At the PET-OMat-S (machine-learned potential) level, the (100) face of TiNiGe₂ in Pmn2₁, orthorhombic (5.8 Å thin film) shows a surface energy of 1.09 J/m².

According to GGA-PBEsol, FeCoPdNi in Pm, monoclinic has a density of states within about 0.4 eV of the Fermi level of 0.997 states/eV per atom, a spin polarisation near the Fermi level of -54.70 % and a largest spin moment on one atom of 2.742 μB.

According to GGA-PBEsol, the (110) face of MnFeNi₂ in Pmmm, orthorhombic (8.0 Å thin film) (remark: not the ground state) has a mean distance to the nearest neighbour of 2.414 Å, a distance between the film's outermost nuclei of 6.561 Å and a shortest distance between two atoms of 2.389 Å.

At the HSE06@PBE level, a 2D sheet of Mo₂Te₃S in Cm, monoclinic (2-layer stack) (remark: doubtful) shows an ionization potential of 4.51 eV.

According to MACE-MPA-0+D3(BJ) (machine-learned potential), a 2D sheet of TeCrO₆ in Pm, monoclinic (1 monolayer) has a cleavage energy of 0.19 J/m².

According to GGA-PBEsol, the (110) surface of Y2Sc3N5 in I4/mmm (7.0 Å film) (remark: doubtful: the gap is so narrow that the bands may be crossed or inverted) has a theoretical band gap of 0.10 eV.

According to LDA, Ga substituting for Si in WSiGe in Cmmm (1 in 12) has a density of states within about 0.4 eV of the Fermi level of 0.207 states/eV per atom.

At the GGA-PBEsol level, TiPt2NiSi4 in Pm shows a density of states within about 0.4 eV of the Fermi level of 0.542 states/eV per atom.

At the WC level, TaNbWC₃ in Imm2, orthorhombic (remark: doubtful: it includes the strain energy of another functional's geometry) shows an energy of formation of -0.43 eV per atom.

At the GGA-PBE level, TiMoAl₆ in C2/m, monoclinic shows a volume of 15.4 Å³ per atom.

According to MACE-MPA-0 (machine-learned potential), a Si substitutional on Ga in FeCoGaAl in P4mm, tetragonal (1 out of 8) has a substitution energy of -0.77 eV.

According to PET-MAD-S 1.6 (machine-learned potential), LiBe₂PbGe in P4/nmm, tetragonal has an energy of formation of 0.18 eV per atom.

At the r²SCAN level, the (001) face of TiAu₂ in I4/mmm, tetragonal (8.5 Å thin film) shows a net moment of 0.24 μB per atom.

At the GGA-PBEsol level, a neutral vacant Si site in willemite-II Si₃N₄ (28-atom supercell) shows a net spin moment of the cell of 4 μB and a largest spin moment on one atom of 0.435 μB.

According to rVV10, the (0001) face of Ir₃Pt in P6₃/mmc, hexagonal (9.0 Å thin film) has a work function of 5.73 eV.

According to GGA-PBE, a Zn substitutional on In in InGaS₃ in R3c, rhombohedral (1 out of 6) has a lattice constant a of 6.408 Å, a lattice constant c of 17.24 Å, a mean distance from the doped site to its 6 nearest neighbours of 2.546 Å and a change in volume per atom of -1.413 %.